DFT results

TASK run on N vacancy near the SiO2/polar-GaN interfaces, depth 3.9 Å in GaN, interface 1 = Ga-polar (0001) GaN meeting SiO2, 4 Ga nearest neighbours (remark: one site in one model; one charge is only metastable; the same calculation in HSE06 missed its lab check) finished: Fermi level position above the GaN VBM where the stable charge state changes between +2 and +1 = -0.05 eV
HISS run on interstitial H in the near-interface region of the Al2O3/GaN(0001) system, depth 0.6 Å in amorphous Al2O3 from interface 1 (Ga-polar (0001) GaN/a-Al2O3), q = +1: bonded to 1 O, q = -1: bonded to 1 Al (remark: one site in one model; its depth differs with its charge; the same calculation in HSE06 missed its lab check) finished: Fermi level position above the GaN VBM where the stable charge state changes between +1 and -1 = 3.44 eV
TASK run on an N vacancy with added H near the interface of pseudomorphic Al0.25Ga0.75N on GaN(0001), 1.6 Å into the GaN from interface 1, the Ga face, (0001), of GaN against Al0.25Ga0.75N (remark: one site in one model; a metastable level in HSE06; the passivant doesn't stay bonded at the defect; its depth differs with its charge; the same calculation in HSE06 missed its lab check) finished: Fermi level position above the GaN VBM where the stable charge state changes between +2 and +1 = 2.14 eV
TASK run on N dangling bond (backed by two Si and one Ga) near the interface of Si3N4 on the polar faces of GaN, depth 1.1 Å in a-Si3N4 from interface 1 with the Ga face (0001) of GaN (remark: one site in one model; the same calculation in HSE06 missed its lab check) finished: Fermi level position above the GaN VBM where the stable charge state changes between 0 and -1 = 1.11 eV